First-principles data

indium tellurate (space group P321, No. 150) by an estimate of the branch point (r2SCAN) => branch-point energy E_BP above the valence-band edge 3.04 eV
wurtzite-derived cadmium germanium nitride by an estimate of the branch point (r2SCAN) => branch-point energy E_BP above the valence-band edge 1.83 eV
Mg2Zn2InNS4 (space group Pca21) by an estimate of the branch point (r2SCAN) => branch-point energy E_BP above the valence-band edge 1.76 eV
GaInN2 (space group Pna21, No. 33) by an estimate of the branch point (r2SCAN+rVV10) => branch-point energy E_BP above the valence-band edge 1.58 eV